Simulation summary

We ran harmonic transition-state theory on r²SCAN+rVV10//rev-vdW-DF2 on the bond scission of adsorbed CH3CHCH2 that gives CH3CHCH* and H* on molybdenum (111) (remark: the same calculation in rev-vdW-DF2 missed its lab check on barriers) and found that its log10 of the forward rate constant in s⁻¹ (200 °C) is 7.2, its log10 of the forward rate constant in s⁻¹ (300 °C) is 8.3, its log10 of the forward rate constant in s⁻¹ (400 °C) is 9.0, its log10 of the backward rate constant in s⁻¹ (300 °C, per site at unit coverages) is 5.4 and its log10 of the reaction probability per collision from the gas (300 °C) is 0.0.
We ran harmonic transition-state theory on rev-vdW-DF2 on the bond scission of adsorbed CH2NH2 that gives CHNH2* and H* on ruthenium (0001) (remark: this method missed its lab check on barriers) and found that its log10 of the forward rate constant in s⁻¹ (200 °C) is 10.7, its log10 of the forward rate constant in s⁻¹ (300 °C) is 11.1, its log10 of the forward rate constant in s⁻¹ (400 °C) is 11.4 and its log10 of the backward rate constant in s⁻¹ (300 °C, per site at unit coverages) is 8.1.
When the reaction Mo(N(CH3)2)3(NH)* → Mo(N(CH3)2)3* + NH* on Mo/N-terminated β-Mo2N(001) is calculated with harmonic transition-state theory on rev-vdW-DF2 (remark: this method missed its lab check on barriers), the log10 of the forward rate constant in s⁻¹ (200 °C) is 1.1, the log10 of the forward rate constant in s⁻¹ (300 °C) is 3.3, the log10 of the forward rate constant in s⁻¹ (400 °C) is 4.8 and the log10 of the backward rate constant in s⁻¹ (300 °C, per site at unit coverages) is 1.3.
We ran harmonic transition-state theory on rev-vdW-DF2 on the surface step CH3OH* + F* → CH3O* + HF* on the (211) face of iridium (remark: this method missed its lab check on barriers; the saddle is mainly another motion than the bond's breaking) and found that its log10 of the forward rate constant in s⁻¹ (200 °C, per site at unit coverages) is 9.4, its log10 of the forward rate constant in s⁻¹ (300 °C, per site at unit coverages) is 9.7, its log10 of the forward rate constant in s⁻¹ (400 °C, per site at unit coverages) is 10.0 and its log10 of the backward rate constant in s⁻¹ (300 °C, per site at unit coverages) is 9.3.
We ran harmonic transition-state theory on RPBE//rev-vdW-DF2 on CH3NC(CH3)NCH2(a) → CH3NC(CH3)NCH(a) + H(a) on CoSi(100)-Co/Si and found that its log10 of the forward rate constant in s⁻¹ (200 °C) is 4.2, its log10 of the forward rate constant in s⁻¹ (300 °C) is 5.8, its log10 of the forward rate constant in s⁻¹ (400 °C) is 6.9, its log10 of the backward rate constant in s⁻¹ (300 °C, per site at unit coverages) is 9.1 and its log10 of the reaction probability per collision from the gas (300 °C) is 0.0.
We ran harmonic transition-state theory on r²SCAN+rVV10//rev-vdW-DF2 on COOH(a) → CO2(a) + H(a) on CoSi2(110)-Co/Si (remark: the same calculation in rev-vdW-DF2 missed its lab check on barriers) and found that its log10 of the forward rate constant in s⁻¹ (200 °C) is 3.9, its log10 of the forward rate constant in s⁻¹ (300 °C) is 5.5, its log10 of the forward rate constant in s⁻¹ (400 °C) is 6.7 and its log10 of the backward rate constant in s⁻¹ (300 °C, per site at unit coverages) is 2.6.
When SiH3SiH2(ads) → SiH3(ads) + SiH2(ads) on TaSi2(10-12) with Si termination is calculated with harmonic transition-state theory on optB88-vdW//rev-vdW-DF2 (remark: the same calculation in rev-vdW-DF2 missed its lab check on barriers; only an estimate, as no saddle converged), the log10 of the forward rate constant in s⁻¹ (200 °C) is 11.1, the log10 of the forward rate constant in s⁻¹ (300 °C) is 11.4, the log10 of the forward rate constant in s⁻¹ (400 °C) is 11.5 and the log10 of the backward rate constant in s⁻¹ (300 °C, per site at unit coverages) is 7.5.
We ran harmonic transition-state theory on r²SCAN+rVV10//rev-vdW-DF2 on SiH2Br* → SiH2* + Br* on the Si-terminated Mo3Si(110) surface (remark: the same calculation in rev-vdW-DF2 missed its lab check on barriers) and found that its log10 of the forward rate constant in s⁻¹ (200 °C) is 12.1, its log10 of the forward rate constant in s⁻¹ (300 °C) is 12.2, its log10 of the forward rate constant in s⁻¹ (400 °C) is 12.2 and its log10 of the backward rate constant in s⁻¹ (300 °C, per site at unit coverages) is 10.1.
When the reaction Co(CO)3* → Co(CO)2* + CO* on Co(0001) is calculated with harmonic transition-state theory on optB88-vdW//rev-vdW-DF2 (remark: the same calculation in rev-vdW-DF2 missed its lab check on barriers; a ligand is bound by another atom than usual; the program warned about an electronic state), the log10 of the forward rate constant in s⁻¹ (200 °C) is 10.6, the log10 of the forward rate constant in s⁻¹ (300 °C) is 10.9 and the log10 of the forward rate constant in s⁻¹ (400 °C) is 11.1.
When the splitting of Mo(PF3)5* into Mo(PF3)4* and PF3* on the tetragonal MoSi2(112) surface with silicon as the outermost layer is calculated with harmonic transition-state theory on rev-vdW-DF2 (remark: this method missed its lab check on barriers), the log10 of the forward rate constant in s⁻¹ (200 °C) is 0.4, the log10 of the forward rate constant in s⁻¹ (300 °C) is 2.8 and the log10 of the forward rate constant in s⁻¹ (400 °C) is 4.5.
When Al(CH3)ClI* → Al(CH3)Cl* + I* on the Al-terminated Al3Ti(110) surface is calculated with harmonic transition-state theory on RPBE//rev-vdW-DF2, the log10 of the forward rate constant in s⁻¹ (200 °C) is 11.9, the log10 of the forward rate constant in s⁻¹ (300 °C) is 12.0, the log10 of the forward rate constant in s⁻¹ (400 °C) is 12.0, the log10 of the backward rate constant in s⁻¹ (300 °C, per site at unit coverages) is 11.3 and the log10 of the reaction probability per collision from the gas (300 °C) is 0.0.
We ran harmonic transition-state theory on rev-vdW-DF2 on CHCCHCC(a) → CCCHCC(a) + H(a) on RhAl(110)-Al/Rh (remark: this method missed its lab check on barriers) and found that its log10 of the forward rate constant in s⁻¹ (200 °C) is 3.5, its log10 of the forward rate constant in s⁻¹ (300 °C) is 5.2, its log10 of the forward rate constant in s⁻¹ (400 °C) is 6.5 and its log10 of the backward rate constant in s⁻¹ (300 °C, per site at unit coverages) is 6.4.
When the reaction SiI3* → SiI2* + I* on Ni-terminated δ-Ni2Si(100) (axes b < a < c) is calculated with harmonic transition-state theory on r²SCAN+rVV10//rev-vdW-DF2 (remark: the same calculation in rev-vdW-DF2 missed its lab check on barriers; no saddle was found on the path), the log10 of the forward rate constant in s⁻¹ (200 °C) is 13.0, the log10 of the forward rate constant in s⁻¹ (300 °C) is 13.0 and the log10 of the forward rate constant in s⁻¹ (400 °C) is 13.1.
When SiCl2CH3* → SiClCH3* + Cl* on the Si-terminated tetragonal WSi2(112) surface is calculated with harmonic transition-state theory on optB88-vdW//rev-vdW-DF2 (remark: the same calculation in rev-vdW-DF2 missed its lab check on barriers; no saddle, as the path falls straight to the products), the log10 of the forward rate constant in s⁻¹ (200 °C) is 8.5, the log10 of the forward rate constant in s⁻¹ (300 °C) is 9.1, the log10 of the forward rate constant in s⁻¹ (400 °C) is 9.5 and the log10 of the backward rate constant in s⁻¹ (300 °C, per site at unit coverages) is 6.7.
When the surface reaction CCHCHCCHC_ads → CCHCHC_ads + CHC_ads on Rh(111) with an O precoverage of 6.0 × 10¹⁴ atoms/cm² (1.01 nm² cell) is calculated with harmonic transition-state theory on optB88-vdW//rev-vdW-DF2 (remark: the same calculation in rev-vdW-DF2 missed its lab check on clean surfaces' barriers), the log10 of the forward rate constant in s⁻¹ (200 °C) is -5.9, the log10 of the forward rate constant in s⁻¹ (300 °C) is -2.5, the log10 of the forward rate constant in s⁻¹ (400 °C) is -0.1 and the log10 of the backward rate constant in s⁻¹ (300 °C, per site at unit coverages) is 5.3.
We ran harmonic transition-state theory on RPBE//rev-vdW-DF2 on SiH2F* → SiHF* + H* on the Si-terminated NbSi2(10-12) surface (remark: further bonds break past the saddle) and found that its log10 of the forward rate constant in s⁻¹ (200 °C) is 12.6, its log10 of the forward rate constant in s⁻¹ (300 °C) is 12.7 and its log10 of the forward rate constant in s⁻¹ (400 °C) is 12.8.
When Al(C2H5)F(a) → Al(C2H5)(a) + F(a) on NiAl(110)-Al/Ni is calculated with harmonic transition-state theory on r²SCAN+rVV10//rev-vdW-DF2 (remark: the same calculation in rev-vdW-DF2 missed its lab check on barriers), the log10 of the forward rate constant in s⁻¹ (200 °C) is 4.2, the log10 of the forward rate constant in s⁻¹ (300 °C) is 5.7, the log10 of the forward rate constant in s⁻¹ (400 °C) is 6.8 and the log10 of the backward rate constant in s⁻¹ (300 °C, per site at unit coverages) is 12.8.
We ran harmonic transition-state theory on RPBE//rev-vdW-DF2 on SiH2OCH(CH2N(CH3)2)(CH3)* → SiHOCH(CH2N(CH3)2)(CH3)* + H* on the Cu(111) surface and found that its log10 of the forward rate constant in s⁻¹ (200 °C) is 12.0, its log10 of the forward rate constant in s⁻¹ (300 °C) is 12.2, its log10 of the forward rate constant in s⁻¹ (400 °C) is 12.4 and its log10 of the backward rate constant in s⁻¹ (300 °C, per site at unit coverages) is 11.3.
We ran harmonic transition-state theory on r²SCAN+rVV10//rev-vdW-DF2 on Ti(NH2)F(a) → Ti(NH)F(a) + H(a) on TiN(100)-N/Ti (remark: the same calculation in rev-vdW-DF2 missed its lab check on barriers; the barrier may be too low, as DFT didn't follow the whole path) and found that its log10 of the forward rate constant in s⁻¹ (200 °C) is 4.8, its log10 of the forward rate constant in s⁻¹ (300 °C) is 6.2, its log10 of the forward rate constant in s⁻¹ (400 °C) is 7.2 and its log10 of the backward rate constant in s⁻¹ (300 °C, per site at unit coverages) is 9.9.
We ran harmonic transition-state theory on r²SCAN+rVV10//rev-vdW-DF2 on the reaction Al(CH3)* → Al* + CH3* on Al/Sc-terminated Al3Sc(111) precovered with 9.5 C per nm² (1.16 nm² cell) (remark: the same calculation in rev-vdW-DF2 missed its lab check on clean surfaces' barriers; the surface itself rearranges; the layer rearranges into a higher form than its reference, and a lower one may exist; the layer has a lower arrangement that the search missed; the barrier may be far too high, as the path may not begin at the reactant's lowest pose; may include a further rebuilding of the surface) and found that its log10 of the forward rate constant in s⁻¹ (200 °C) is 1.3, its log10 of the forward rate constant in s⁻¹ (300 °C) is 3.3 and its log10 of the forward rate constant in s⁻¹ (400 °C) is 4.8.
We ran harmonic transition-state theory on rev-vdW-DF2 on the bond scission of adsorbed AlCl3 that gives AlCl2* and Cl* on tungsten (110) (remark: this method missed its lab check on barriers; it probably has a faster way to split) and found that its log10 of the forward rate constant in s⁻¹ (200 °C) is 12.6, its log10 of the forward rate constant in s⁻¹ (300 °C) is 12.6, its log10 of the forward rate constant in s⁻¹ (400 °C) is 12.6 and its log10 of the reaction probability per collision from the gas (300 °C) is 0.0.
We ran harmonic transition-state theory on rev-vdW-DF2 on AlClI(a) → AlI(a) + Cl(a) on IrAl(110)-Al/Ir (remark: this method missed its lab check on barriers) and found that its log10 of the forward rate constant in s⁻¹ (200 °C) is 3.8, its log10 of the forward rate constant in s⁻¹ (300 °C) is 5.3, its log10 of the forward rate constant in s⁻¹ (400 °C) is 6.3 and its log10 of the backward rate constant in s⁻¹ (300 °C, per site at unit coverages) is 8.2.
We ran harmonic transition-state theory on r²SCAN+rVV10//rev-vdW-DF2 on the reaction AlCl3* + CuCl* → AlCl4* + Cu* on the Al-terminated θ-CuAl2(001) surface (remark: the same calculation in rev-vdW-DF2 missed its lab check on barriers; the surface itself rearranges) and found that its log10 of the forward rate constant in s⁻¹ (200 °C, per site at unit coverages) is 4.9, its log10 of the forward rate constant in s⁻¹ (300 °C, per site at unit coverages) is 6.2, its log10 of the forward rate constant in s⁻¹ (400 °C, per site at unit coverages) is 7.1 and its log10 of the backward rate constant in s⁻¹ (300 °C, per site at unit coverages) is 5.4.
When CoAl(110), Al/Co-terminated: CCCC* → 2 C2* is calculated with harmonic transition-state theory on r²SCAN+rVV10//rev-vdW-DF2 (remark: the same calculation in rev-vdW-DF2 missed its lab check on barriers; the energy of spin polarization is rev-vdW-DF2's; the slab's lower magnetic state isn't used), the log10 of the forward rate constant in s⁻¹ (200 °C) is -6.8, the log10 of the forward rate constant in s⁻¹ (300 °C) is -3.3 and the log10 of the forward rate constant in s⁻¹ (400 °C) is -0.9.
We ran harmonic transition-state theory on r²SCAN+rVV10//rev-vdW-DF2 on AlHCl* → AlCl* + H* on the Al-terminated RuAl(100) surface (remark: the same calculation in rev-vdW-DF2 missed its lab check on barriers) and found that its log10 of the forward rate constant in s⁻¹ (200 °C) is 1.0, its log10 of the forward rate constant in s⁻¹ (300 °C) is 3.1, its log10 of the forward rate constant in s⁻¹ (400 °C) is 4.6 and its log10 of the backward rate constant in s⁻¹ (300 °C, per site at unit coverages) is 10.1.
We ran harmonic transition-state theory on r²SCAN+rVV10//rev-vdW-DF2 on AlHBr_ad → AlH_ad + Br_ad on Al-terminated γ-TiAl (110) (remark: the same calculation in rev-vdW-DF2 missed its lab check on barriers; the slab's lower magnetic state isn't used) and found that its log10 of the forward rate constant in s⁻¹ (200 °C) is 10.0, its log10 of the forward rate constant in s⁻¹ (300 °C) is 10.5, its log10 of the forward rate constant in s⁻¹ (400 °C) is 10.9 and its log10 of the backward rate constant in s⁻¹ (300 °C, per site at unit coverages) is 11.5.
When the reaction NH* + O* → OH* + N* on Ru/Si-terminated CsCl-type RuSi(110) is calculated with harmonic transition-state theory on rev-vdW-DF2 (remark: this method missed its lab check on barriers), the log10 of the forward rate constant in s⁻¹ (200 °C, per site at unit coverages) is 1.1, the log10 of the forward rate constant in s⁻¹ (300 °C, per site at unit coverages) is 3.3, the log10 of the forward rate constant in s⁻¹ (400 °C, per site at unit coverages) is 4.8 and the log10 of the backward rate constant in s⁻¹ (300 °C, per site at unit coverages) is 7.9.